DFT results

## EuZn2Sb2 (space group P-3m1, no. 164), U: 5, valence: 2
r2SCAN+U, with Eu²⁺ and U = 5 eV results
band gap calculated using r²SCAN+U with explicit 4f electrons: 0.00 eV

## CaEuBe2O4 (space group I-4, no. 82)
r2SCAN+U, with Eu²⁺ and U = 5 eV results
band gap calculated using r²SCAN+U with explicit 4f electrons: 3.35 eV

## Eu2ZnH4Br2 (space group C2/c, no. 15)
r2SCAN+U, with Eu²⁺ and U = 5 eV results
band gap calculated using r²SCAN+U with explicit 4f electrons: 3.11 eV

## Gd(OH)3 (space group P21), U: 5, valence: 3
r2SCAN+U, with Gd³⁺ and U = 5 eV results
band gap calculated using r²SCAN+U with explicit 4f electrons: 5.24 eV

## EuAlO(BO3) (space group P-6, no. 174)
r2SCAN+U, with Eu²⁺ and U = 5 eV results
band gap calculated using r²SCAN+U with explicit 4f electrons: 2.74 eV